Q: What does GGA-PBEsol give for interstitial C at the Σ5 (210)[001] symmetric tilt grain boundary in fcc Cu (one C atom per 0.14 nm² of boundary, pulled along its normal at 0 K with the lateral lattice held, 30-site bicrystal 3.6 Å across at its narrowest with boundaries 12 Å apart, strain counted from the clean bicrystal's length, tension positive) (remark: not fully relaxed)?
A: The normal stress (at 26.25% strain) is 15.0 GPa and the normal stress (at 27% strain) is 15.4 GPa.